AlBa4Zn2 in R-3m by HSE06 → computed energy band gap 0.00 eV
CoFe6Ni3Pd2 in P4mm by r2SCAN → density of states N(E) averaged over approximately EF ± 0.4 eV 0.674 states/eV per atom, spin polarisation of the electronic states near the Fermi level -58.89 %, highest spin magnetic moment among all atomic sites 3.082 μB
Lu5Ni2Ru4Y in I4/mmm, pressure: 1.5 GPa by r2SCAN → unit-cell edge length a 4.701 Å, length of lattice vector c 19.54 Å, crystal density 11.43 g cm⁻³, average distance from each atom to its closest neighbor 2.835 Å, smallest first-neighbour distance of lutetium 2.810 Å, longest Lu bond length in the first coordination shell 3.324 Å
AgGd2Zn in P4/mmm, -1% biaxial strain parallel to (001) by optB88-vdW+U+SOC → density of states N(E) averaged over approximately EF ± 0.2 eV 0.734 states/eV per atom, highest spin magnetic moment among all atomic sites 6.983 μB, maximum on-site orbital magnetic moment (absolute value) 0.006 μB
O6SeY2 in I-42m by AM05 → electron effective mass m* 0.78 m_e
MnFeZn4 in Immm, +2.25% shear strain between [100] and [001] by r2SCAN → density of states N(E) averaged over approximately EF ± 0.2 eV 0.351 states/eV per atom, spin polarisation of the electronic states near the Fermi level -38.85 %, highest spin magnetic moment among all atomic sites 3.818 μB, strain energy 1.227 meV per atom, shear stress τ 1.266 GPa
tin(IV) oxide (SnO2) in Fd-3m by HSE06 → unit-cell edge length a 8.931 Å, crystal density 5.621 g cm⁻³, average distance from each atom to its closest neighbor 2.091 Å, minimum distance from Sn to any other atom 2.091 Å; vs experimental value: SnO2 (P42/mnm): density = 6.95 g/cm³ (298 K)
CaLi in Pm-3m by LDA → cell volume per atom 28.8 A^3/atom